With PBEsol, we obtain for an Ir dopant on a Ge site in Hf3Ge2 (P4/mbm, no. 127) (1 in 12) an electronic DOS in a window of about ±0.4 eV centered on the Fermi energy of 0.687 states/eV per atom. Calculations on Ba2HgPSb (P21/m) with TASK yield a calculated band-gap energy of 1.02 eV. With r2SCAN+D3(BJ), we obtain for RhPdAs (P-62m, no. 189) a ΔEf of -0.52 eV atom⁻¹. Calculations on V2RuIrRh8 (C2/m, no. 12) with MACE-MPA-0 (machine-learned potential) yield an incompressibility of 273 GPa. With HSE06, we obtain for YSc4Pd5(110) (P4/mmm, no. 123) (7.0 Å film) a work function φ of 3.53 eV. With TM, we obtain for Mg4AlGa3S10 (Cm, no. 8) (remark: doubtful: it includes the strain energy of another functional's geometry) a ΔEf of -1.16 eV atom⁻¹. Calculations on an I dopant on a Te site in V2Te (P4/nmm, no. 129) (1 in 8) with r2SCAN+D3(BJ) yield an electronic DOS in a window of about ±0.4 eV centered on the Fermi energy of 0.784 states/eV per atom. With r2SCAN, we obtain for the (010) surface of In3Ga2Te5 (C2/m) (8.5 Å film) a work function φ of 4.66 eV. With r2SCAN+D3(BJ)-ATM, we obtain for a Te dopant on a Se site (site 5 of 8) in ZrSn4S2Se8 (P3m1, no. 156) (1 in 24) (remark: doubtful: it includes the strain energy of another functional's geometry) a substitution energy E_sub of 0.61 eV. Calculations on Ti3Sb (Pm-3m, no. 221) with r2SCAN yield an electronic DOS in a window of about ±0.2 eV centered on the Fermi energy of 1.292 states/eV per atom and an avg. Fermi velocity vF of 2.466 10⁵ m/s. Calculations on TiCoNiZn(110) (F-43m, no. 216) (8.1 Å film) with LDA yield a work function φ of 4.66 eV. With HSE06, we obtain for the (110) surface of Fe3CoPt4 (P4/mmm) (3.8 Å film) (remark: doubtful: the cells may be in different spin or electronic states, so their differences needn't come from the stated change) a work function φ of 4.80 eV.